MgZn7O8 [I-42m], neutral Li interstitial, 32-atom cell, from the pure elements
functional: GGA-PBEsol
defect formation enthalpy ΔHf: -0.39 eV

HfZr5TiN7 [Cm, monoclinic], Cl substituting for N (Cl_{N}) (site 2 of 7), 1 out of 21
functional: rev-vdW-DF2
density of states within about 0.4 eV of the Fermi energy: 0.357 states/eV per atom